crystal, case, method, remark, result
gaseous P(NMe2)2⁺, cation of: bis(dimethylamido)phosphorus, ωB97M-V//ωB97X-D3(BJ), -, multiplicity of the electronic ground state 1
fluorine atom bound to the bare ruthenium(0001) surface, coverage of 0.99 nm⁻², RPBE, the same calculation in r2SCAN+rVV10 missed its lab check, binding energy to the surface (negative if bound) -3.78 eV; Ead referenced to 0.5 F2 -2.79 eV
"Br atom transfer from adsorbed AlH3Br to the Al-terminated Al3Ti(110) surface, leaving AlH3*", -, harmonic transition-state theory on RPBE//rev-vdW-DF2, -, "base-10 logarithm of the forward reaction rate constant in s⁻¹ at 200 °C 9.8; base-10 logarithm of the forward reaction rate constant in s⁻¹ at 300 °C 10.4; base-10 logarithm of the forward reaction rate constant in s⁻¹ at 400 °C 10.8; lg(k_rev/s⁻¹) at 300 °C, site-normalised, unit coverages 10.3"
CH2CHCC* → CHCHCC* + H* on Al/Ir-terminated IrAl(110), -, harmonic transition-state theory on RPBE//rev-vdW-DF2, -, "base-10 logarithm of the forward reaction rate constant in s⁻¹ at 200 °C 9.9; base-10 logarithm of the forward reaction rate constant in s⁻¹ at 300 °C 10.5; base-10 logarithm of the forward reaction rate constant in s⁻¹ at 400 °C 11.0; lg(k_rev/s⁻¹) at 300 °C, site-normalised, unit coverages 6.0"